Simulation summary

| Compound | Theory | GS spin multiplicity |
|---|---|---|
| gaseous Ir(cyclo[C(CHCH3)CHCHCHCH])(CO)2 | ωB97M-V//ωB97X-D3(BJ) | 2 |